Simulation summary

We ran HSE06 on Si₃As₄ [C2/m] and found that its theoretical minimum direct band gap is 1.51 eV.
We ran HSE06 on Cu2MgIn2S5 [Cm] and found that its theoretical minimum direct band gap is 1.30 eV, its density ρ is 4.12 g/cm^3 and its ΔE vs. competing phases is 19 meV/atom.
We ran DD-RSH-CAM with spin-orbit coupling on GeSiAs₂ [Pm] and found that its offset of the lowest direct gap above the band gap calculated with DD-RSH-CAM is 0.00 eV.
When NiFe₂H [I4/mmm] is calculated with r2SCAN, the theoretical energy gap is 0.00 eV.
We ran r2SCAN on the (101) surface of HfZrCu2 [P4mm] and found that its surface energy is 2.05 J m⁻².
We ran r2SCAN on Cu₂BaO₄ [Cmmm] (temperature: 300) and found that its r2SCAN Boltzmann-transport lattice thermal conductivity κ_l along the best-conducting direction at 300 K is 26.63 W/m·K, its direction-averaged phonon thermal conductivity of the isotopically pure crystal at 300 K from the Boltzmann transport equation with r2SCAN is 12.45 W/m·K, its four-phonon (4ph) share of scattering among the phonons responsible for heat transport at 300 K from the Peierls–Boltzmann equation in r2SCAN is 9.9 %, its thermal-conductivity-weighted median phonon mean free path at 300 K from r2SCAN BTE calculations is 13.9 nm, its κ_L along a at 300 K (BTE, r2SCAN) is 26.63 W/m·K and its lattice thermal conductivity along the b axis at 300 K (BTE, r2SCAN) is 4.25 W/m·K.
We ran a learned potential, on a structure that the potential relaxed and DFT didn't on NiLi₅N₄ [P4/m] and found that its volume after relaxation with a machine-learning interatomic potential instead of DFT is 7.68 Å³/atom, its E_f (MLIP energy and geometry, not DFT-relaxed) is -0.233 eV per atom and its MLP-predicted formation energy with respect to competing phases for a structure relaxed by the MLP only, without DFT is 106 meV/atom.
We ran r2SCAN+U on MnSnSiO6 [P312] and found that its formation energy per atom is -2.26 eV per atom.
When a (0001)-oriented Bi₄Te₅S surface [R-3m] is calculated with r2SCAN+rVV10, the surface energy is 0.15 J m⁻².
We ran r2SCAN+rVV10 on a (0001)-oriented As₂Se₂S surface [R-3m] and found that its surface energy is 0.17 J m⁻².
When In₅AgSe₈ [P-42m] is calculated with a thermal average over PBEsol's bands (fitted to HSE06's, with spin-orbit coupling), the valence-band conductivity effective mass based on HSE06 bands is 1.468 m_e.
We ran r2SCAN on La3Y9Sc7Ga9Al3SbO48 [R3] and found that its magnetization M is 0.00 μ_B/atom.
When Al₄Mn₃Ge₂ [C2] is calculated with r2SCAN, the average volume per atom is 14.2 Å³/atom.
When L12 Ir₃Ta is calculated with r2SCAN, the elastic shear modulus is 230 GPa and the Young's modulus is 566 GPa.
We ran r2SCAN on Ga₂NiCu₅S₈ [I-4m2] and found that its elastic shear modulus is 25 GPa and its Young's modulus is 68 GPa.
When BN [P63/mmc] (temperature: 300, bands: hse06, carriers: holes, doping: 19) is calculated with r2SCAN's bands fitted to HSE06's (with spin-orbit coupling), the input bandgap (HSE06+SOC) is 5.62 eV.
When TlBe₂Pt₂ [I4/mmm] is calculated with r2SCAN, the formation energy per atom is -0.22 eV per atom.
We ran r2SCAN+rVV10 on Sc₃S₄ [Cmmm] and found that its density ρ is 3.17 g/cm^3, its ΔE vs. competing phases is 5 meV/atom, its cohesive energy is 5.79 eV per atom and its density of states at the Fermi level is 0.26 per eV per atom.
We ran r2SCAN on Sn₃Ca [Pm-3m] and found that its elastic shear modulus is 26 GPa and its Young's modulus is 67 GPa.
We ran r2SCANh on Ca₅Ge₄Te₉ [P-3m1] and found that its theoretical energy gap is 2.24 eV.
We ran r2SCAN+rVV10 on LiGe₂SbTe₄ [R3m] and found that its bulk modulus B_0 is 38 GPa.
When Be₂Zr [P6/mmm] (compare: mixture) is calculated with PBEsol against the same mixture relaxed again, the E(compound) − E(competing-phase mixture) in PBEsol is 37 meV/atom.
When a (001)-oriented TaY₄N₅ surface [I4/m] is calculated with r2SCAN, the work function Φ is 1.97 eV.
When Y2NiZn [Fm-3m] is calculated with r2SCAN, the density ρ is 6.02 g/cm^3, the ΔE vs. competing phases is 50 meV/atom, the cohesive energy is 3.92 eV per atom and the density of states at the Fermi level is 0.55 per eV per atom.
We ran r2SCAN+rVV10 on Pb₄SrSe₅ [R-3m] and found that its formation energy per atom is -1.00 eV per atom.
When MoO₃ (molybdenum(VI) oxide) [R3c] is calculated with r2SCAN+U, the density ρ is 4.45 g/cm^3 and the ΔE vs. competing phases is 14 meV/atom. Experiment gives MoO3 (orthorhombic, Pnma) a density of 4.692 g/cm³.
We ran HSE06 on TiGe₂O₆ [Cmmm] (temperature: 300, grain: 20) and found that its c-axis lattice thermal conductivity at 300 K from the Boltzmann transport equation with HSE06 is 30.92 W/m·K.
We ran HSE06 on ScSe₂ [Pnma] and found that its theoretical energy gap is 1.70 eV.
We ran r2SCAN on Ag₂SiO₃ (silver metasilicate) [P2₁/c] and found that its bulk modulus B_0 is 84 GPa.
We ran r2SCAN+U on FeZnO₂ [P-4m2] (temperature: 300) (remark: without scattering by spins) and found that its lattice thermal conductivity along the most conductive direction at 300 K (BTE, r2SCAN+U) is 10.58 W/m·K, its κ_l,avg (300 K, isotopically pure, BTE, r²SCAN+U) is 9.52 W/m·K, its κ_ph,a (300 K, r2SCAN+U BTE) is 10.58 W/m·K, its lattice thermal conductivity along the b axis at 300 K (BTE, r2SCAN+U) is 10.58 W/m·K and its κ_L along c at 300 K (r2SCAN+U, phonon BTE) is 7.01 W/m·K.
We ran r2SCAN on Sc₂AsSe [P6₃/mmc] (spin-orbit: if heavy) and found that its phonon-limited resistivity at 300 K along the most conductive direction (r2SCAN, with any spin-orbit correction) is 19.99 μΩ-cm, its r2SCAN electrical resistivity anisotropy ratio (max/min, including any SOC correction) is 3.86, its resistivity due to phonon scattering at 77 K, calculated with Ziman's formula is 2.99 μΩ-cm, its phonon-limited TCR at 300 K (r2SCAN, including any SOC correction) is 0.381 % per K, its r2SCAN Drude scattering time τ of electrons at 300 K, including any SOC correction is 14.1 fs and its unscreened plasma frequency (r2SCAN, spin-orbit corrected where applicable) is 3.61 eV.
When AlZn₂CuSe₄ [I-42m] is calculated with r2SCAN, the magnetization M is 0.00 μ_B/atom.